DFT results

β-Al0.5In0.25Ga1.25O3/β-In0.25Ga1.75O3 on β-Ga2O3(−201) / a dielectric-dependent hybrid + spin-orbit coupling (remark: this method failed a lab check: barrier for holes) / hole barrier from the first layer into the second -0.001 eV
In0.1875Al0.375Ga0.4375As/InP on InP(001) / HSE06 + spin-orbit coupling / electron barrier from the first layer into the second -0.160 eV / hole barrier from the first layer into the second 0.333 eV / theoretical first layer's gap 1.210 eV / theoretical second layer's gap 1.384 eV
YPt3(111)/Ti2AlN(0001) / r²SCAN+rVV10 / work of separation 5.29 J/m² / shortest distance across 2.67 Å / contact potential -0.50 eV
thorium mononitride (111)/yttrium oxyfluoride (0001) / r²SCAN+rVV10 / shortest distance across 2.43 Å / interface dipole -0.39 eV
Pd(111) on TiO2(110) (rutile structure) / r²SCAN+rVV10 / spacing 1.82 Å
ZrRh3(111)/vanadium aluminum carbide (0001) / r²SCAN+rVV10 / work of separation 5.81 J/m² / shortest distance across 2.61 Å / contact potential -0.48 eV
Ga in place of Ge at the interface of NiGe(010) on Ge(001), 0.78×10¹⁴ per cm² / r2SCAN (remark: the Fermi level reaches a band edge; an idealized interface; this method failed its lab check) / shift of the electron barrier (doped less clean) 0.00 eV
GST124(0001)/calcium chromate (100) / r²SCAN+rVV10 / work of separation 0.31 J/m² / shortest distance across 3.07 Å / interface dipole -0.67 eV
cubic copper(I) iodide (100)/copper aluminum ditelluride (001) interface, fit 3 / r²SCAN+rVV10 (remark: not checked against measurements) / valence offset (film less substrate) 0.27 eV / conduction offset (film less substrate) 0.24 eV
P21/c As2Se3(010) on Fm-3m GeTe(100) / r²SCAN+rVV10 / work of separation 0.36 J/m² / shortest distance across 3.18 Å / interface dipole 0.10 eV
Ni in place of Ti at the interface of TiC(111) on 4H-SiC(0001), 3.05×10¹⁴ per cm² / r2SCAN (remark: a lone dopant may differ; an idealized interface; this method failed its lab check on Si and Ge) / energy relative to the main interface site (in place of Ti, in the first atomic layer of TiC) 0.00 eV / energy relative to the main interface site (in place of Ti, in the interior of TiC) 2.11 eV
dinickel boride/InAlAs2(110) interface / r²SCAN with HSE06 band edges (remark: this method failed its lab check) / electron barrier 0.48 eV / hole barrier 0.88 eV